1. rhombohedral CsI3O2 in R-3m: r2SCAN+rVV10 main component Vzz of the iodine EFG tensor 174.15 10²¹ V/m², I quadrupolar asymmetry parameter ηQ 0.05, highest ν_NQR(¹²⁷I) 868.7 MHz
2. monoclinic NbIO2F4 in C2: r2SCAN+D4 main component Vzz of the iodine EFG tensor -201.06 10²¹ V/m², I quadrupolar asymmetry parameter ηQ 0.18, highest ν_NQR(¹²⁷I) 997.3 MHz